Computed values

## Al5 Li1 Sb4 Te2 in C2, monoclinic
HSE06 results
computed minimum direct band gap: 1.92 eV
computed E_g (with SOC): 1.69 eV

## Sb2 Se2 Te1 in Pnma, orthorhombic, elements: metals
r2SCAN+rVV10 results
lowest formation energy of an A_B + B_A antisite defect pair: 1.21 eV

## K1 Nb2 O5 in Cmmm, orthorhombic
r2SCAN results
computed bandgap: 0.00 eV

## Nb2Mo2O11 in Pmn21, (010) surface
r2SCAN results
IP: 8.16 eV